Computed values

Calculations on Ge2 Se3 Sn2 Te1 in #8 with MACE-MPA-0 (machine-learned potential) yield a Θ_D (elastic) of 167.0 K.
Calculations on a free-standing 2D crystal of ordered MoTe1.5S0.5 in #8 (layer count 1) with r²SCAN (remark: doubtful) yield a conduction band minimum below the vacuum level of 3.6 eV.
Calculations on the (001) surface plane of Ag4 O4 W1 in #139 (d_slab = 9.7 Å) with PBEsol yield an E_vac − E_VBM of 5.3 eV.
Calculations on the (10-11) surface plane of In in #166 (d_slab = 14.4 Å) with r2SCAN+D3(BJ) (remark: doubtful: it includes the strain energy of another functional's geometry) yield an E_surf of 0.5 J/m². In the lab, In (I4/mmm) shows a mean surface energy of 0.63 J/m² (generally measured just below the melting point).
With PBEsol, we obtain for Ag1 Co1 Fe2 in #47 (remark: doubtful: it includes the strain energy of another functional's geometry) an enthalpy of formation of 0.3 eV/atom.
With vdW-DF, we obtain for 1T-TiSe2 a density of electronic states g(E) within roughly 0.4 eV on either side of the Fermi level of 0.299 states/eV per atom.
With PBE, we obtain for the S_{Pb} (q = 0) defect in Cd1 Pb1 S1 Se1 in #160 (28-atom supercell, elemental reference states) (remark: doubtful: it includes the strain energy of another functional's geometry) a formation energy E_f of 2.1 eV.
With PET-OMat-S (machine-learned potential), we obtain for the (001) surface plane of Ag7 Ca2 in #63 (d_slab = 21.4 Å) an E_surf of 0.7 J/m².
With LAK, we obtain for a free-standing 2D crystal of Mo2 S1 Se2 Te1 (remark: doubtful: it includes the strain energy of another functional's geometry) an alloy formation energy referenced to the corresponding Mo2S3Te and Mo2Se3Te sheets of 1.493 meV atom⁻¹.
Calculations on Ag2 Sb2 Se3 Te1 in #139 with SevenNet-l3i5 (machine-learned potential) yield a cell volume per atom of 25 Å³ per atom.
With PBE, we obtain for Br1 Hg2 P1 in #160 an enthalpy of formation of -0.1 eV/atom.
With r²SCAN, we obtain for Nb3Co5Ni3 in Cm a calculated energy band gap of 0.0 eV.
With HSE06@PBE, we obtain for the (11-20) surface plane of Al1 As1 In2 P2 in #156 (d_slab = 8.3 Å) an E_vac − E_VBM of 5.7 eV.
With r²SCAN, we obtain for the (10-10) surface of ZrOs2 in P63/mmc (13.4 Å film) a work function Φ of 3.9 eV.
Calculations on the (110) surface plane of zinc-blende CdO (d_slab = 9.1 Å) with RPBE+D3 yield an E_vac − E_VBM of 5.5 eV.
With rSCAN, we obtain for Bi substituting for Pb in rock-salt PbSe in Fm-3m (1 in 16) (remark: doubtful: it includes the strain energy of another functional's geometry) a substitution energy of 1.2 eV.
Calculations on the (010) surface of InAl3As4 in Cm (10.2 Å film) with HSE06@PBE yield an E_vac − E_VBM of 5.6 eV.
With r²SCAN, we obtain for the Sb_{V} defect (next to 6 N) in C1 N1 Ru1 V1 in #156 (1 of 8 replaced) (remark: doubtful: the average over energy may be far from the value at the Fermi level itself, and can even change the other way) a density of electronic states g(E) within roughly 0.4 eV on either side of the Fermi level of 0.587 states/eV per atom.
Calculations on F4 K2 Pd1 in #139 with revPBE yield a density of electronic states g(E) within roughly 0.2 eV on either side of the Fermi level of 0.257 states/eV per atom.
Calculations on Cu1 Ni3 Zn4 in #139 with LDA yield a cell volume per atom of 11 Å³ per atom.
Calculations on the (010) surface plane of Cu2 S3 Sn1 in #9 (d_slab = 11.3 Å) with LDA yield a conduction band minimum below the vacuum level of 5.0 eV.
With AM05, we obtain for As5 Ga1 In5 Sb1 in #8 a ΔE_mix vs. Cm In5GaAs6 and Cm In5GaSb6 of 10.09 meV atom⁻¹.
Calculations on ordered Cd0.25Hg0.75Te in #215 with LDA yield a mass per unit volume of 7.687 g/cc, a mean nearest-neighbour distance of 2.774 Å, a unit cell dimension a of 6.419 Å, a mean bond length at the Cd site for 4-fold coordination of 2.768 Å and a mean bond length at the Hg site for 4-fold coordination of 2.784 Å.
With LDA, we obtain for Fe5Ni in Cmmm a density of electronic states g(E) within roughly 0.2 eV on either side of the Fermi level of 0.770 states/eV per atom, a spin polarization P close to the Fermi level of -60.98 % and a maximum atom-resolved spin moment of 2.697 μ_B.